Simulation summary

GaBNP (P6̄m2, no. 187) was studied in LDA, where its theoretical minimum direct band gap equals 0.739 eV.

Within LDA, TiHf₂O₆ (I4/mmm, no. 139) (pressure: 4 GPa) is found to have a theoretical minimum direct band gap of 1.365 eV.

ordered CdSe₀.₅S₀.₅ (P4̄m2, no. 115) (-1% strain applied along the [100] axis) was studied in PBE0@PBE, where its theoretical minimum direct band gap equals 2.325 eV.

ordered WS₀.₇₅Se₁.₂₅ (Cm, no. 8) was studied in LDA, where its theoretical minimum direct band gap equals 1.232 eV.